Computed values

crystal & symmetry & system & method & result \\
\hline
Sr2Sb2O4BrCl & Pm & 1 + 1 superlattice & r²SCAN & formation energy -2.28 eV per atom \\
orthorhombic Ni$_{3}$PtFeMn & Pmmm, no. 47 & (2,2) superlattice & GGA-PBEsol & volume 11.8 Å³ per atom \\